DFT results

[G0W0 from r2SCAN] rhombohedral KNb(BO3)2 (R-3): calculated difference between the direct and fundamental G0W0 band gaps without excitonic effects = 0.00 eV
[r2SCAN+U] rhombohedral MnFe2TiO6 (R3): E(lowest non-FM order) − E(FM) = -165 meV per magnetic atom